According to r²SCAN, Sc₂GaTe (space group Cmcm, no. 63) has a magnetic moment per atom of 0.00 μB per atom.
According to r2SCAN+rVV10, ordered MgSe₀.₂S₀.₈ (space group I4/mmm, no. 139) has a magnetic moment per atom of 0.00 μB per atom.